Simulation summary

ordered Hf₀.₅Zr₀.₅STe, neutral v_Hf in a sheet, simulation box of 36 atoms; AM05 (remark: doubtful); WF: 5.65 eV
Pt-Al compound Pt₂Al₃ (P-3m1, No. 164), (11-20) face, thickness t = 8.4 Å; vdW-DF-cx; WF: 4.71 eV
zirconium tungsten vanadium carbide (Zr₂WVC₄), film, in (11-20) orientation,, ~8 Å thick; hybrid DFT (HSE06); WF: 3.53 eV
Sc-Bi compound Sc₅Bi (Cmmm, No. 65), (010) face, thickness t = 20.9 Å; DFT (r2SCAN); WF: 3.61 eV
Sr-Pd-Ga compound SrPd₂Ga (P6₃/mmc, No. 194), (10-10) face, thickness t = 3.8 Å; hybrid DFT (HSE06); WF: 2.94 eV
Co-Al compound Co₃Al (Fm-3m, No. 225), (110) face, thickness t = 7.9 Å; DFT (LDA); WF: 5.14 eV
Ti5RhSb2 (I4/mcm), (101) surface, 6.9 Å film; DFT-PBEsol; WF: 3.90 eV
Ta-Ir compound TaIr (P4/mmm, No. 123), (110) face, thickness t = 10.1 Å; hybrid DFT (HSE06); WF: 4.68 eV
Ru-Rh-Al compound Ru₂RhAl₃ (P4/mmm, No. 123), (110) face, thickness t = 8.4 Å; DFT-PBEsol; WF: 4.81 eV
Zr-Ag-Al compound ZrAgAl (Cmcm, No. 63), (010) face, thickness t = 8.0 Å; DFT-PBEsol; WF: 4.58 eV
Ge1 In1 Te3, P_Te in a sheet, doped with 4.17% phosphorus; PBEsol+D3(BJ); WF: 5.21 eV
Ho-In compound HoIn₃ (Pm-3m, No. 221), (111) face, thickness t = 5.3 Å; DFT-PBEsol; WF: 3.60 eV
Ni-Cu compound NiCu₃ (P4/mmm, No. 123), (110) face, thickness t = 3.5 Å; r2SCAN+SOC; WF: 4.80 eV
Hf-Ga compound Hf₅Ga (Cmmm, No. 65), (010) face, thickness t = 6.5 Å; SCAN+rVV10; WF: 4.12 eV
La5Ag3 (P4/mmm), (110) surface, 5.3 Å film; DFT-PBEsol; WF: 2.95 eV
Zr-Ni-Cu compound Zr₂NiCu (P2₁/m, No. 11), (010) face, thickness t = 6.2 Å; hybrid DFT (HSE06); WF: 3.72 eV
LaCo2Ga5 (Immm), (010) surface, 6.8 Å film; hybrid DFT (HSE06); WF: 4.03 eV
Pd-Au-Ag compound Pd₄Au₄Ag, film, in (100) orientation,, slab thickness of about 8 Å, surface indexed in the ordered cell; hybrid DFT (HSE06); WF: 5.16 eV
titanium molybdenum carbide (Ti₃MoC₄) (I4/mmm, No. 139), (100) face, thickness t = 10.7 Å; DFT (r2SCAN); WF: 3.94 eV
Sc5RhAg4 (P4/mmm), (101) surface, 13.0 Å film; vdW-DF3-opt1; WF: 3.64 eV
Mo1 S2 Ta1 Te2 (Pm, No. 6), two-dimensional crystal, layer count 1; rVV10 (remark: doubtful); WF: 4.92 eV
Co-Cu-Al compound Co₅CuAl₆ (Cmmm, No. 65), (010) face, thickness t = 18.2 Å; DFT (r2SCAN) (remark: doubtful); WF: 4.72 eV
Ta-Au compound TaAu₄ (I4/mmm, No. 139), (110) face, thickness t = 8.2 Å; MS0; WF: 4.85 eV
Zr-Au compound Zr₈Au (I4/mmm, No. 139), (001) face, thickness t = 8.4 Å; hybrid DFT (HSE06); WF: 3.54 eV